First-principles data

| Crystal | Space group | Method | Remark | Formation energy referenced to the Pm3̄m phases of Ba₃NBi and Ca₃NBi [meV/atom] |
|---|---|---|---|---|
| tetragonal BaCa₂NBi | P4/mmm | PET-OMAD-S (machine-learned potential) | doubtful: the cell and its end members may not have kept one structure | 82.09 |